DFT results

formula & case & functional & remark & ground-state Bader charge of Hf [e] \\
\hline
fluorinated monoclinic HfO2(-111), with 18.3 F per nm² & surface Hf atom (bonded to 4 O and 4 F; 2.4 Å below the adsorbate-free surface's top heavy atom) beside reacted AlHMe2 (split into CH3Al (on F) and CH4 (with no bond to the surface)), coverage 0.76 per nm² & r2SCAN on r2SCAN+rVV10 geometries & the surface is metastable, as it has a lower form; other products may be lower & 2.27 \\